First-principles data

cubic intermetallic TiAuAl (space group F-43m, #216), (110) slab, 6.4 Å thick film by EV93 (remark: doubtful) → WF 3.7 eV
monoclinic intermetallic Sr4Mg3Zn2 (space group C2/m, #12), (110) slab, 4.3 Å thick film by HSE06 hybrid DFT → WF 2.5 eV
orthorhombic Ir6Zn5Ge (iridium zinc germanide) (space group Cmmm, #65), (010) slab, 6.4 Å thick film by HSE06 hybrid DFT → WF 4.9 eV
YZrGe (space group I4/mmm), (001) surface, 7.9 Å film by vdW-DF3-opt1 → WF 3.0 eV
tetragonal intermetallic SrRuIrGa2 (space group I-4m2, #119), (100) slab, 6.4 Å thick film by r2SCAN+SOC → WF 3.9 eV
U3O8 (space group Cmmm), (100) surface, 10.4 Å film by GGA-PBEsol (remark: doubtful) → WF 4.7 eV
trigonal intermetallic Co2Ni3Cu (space group P-3m1, #164), (0001) slab, 12.1 Å thick film by r2SCAN meta-GGA → WF 4.8 eV
hexagonal intermetallic MgScGa (space group P63/mmc, #194), (10-10) slab, 4.1 Å thick film by GGA-PBEsol → WF 3.5 eV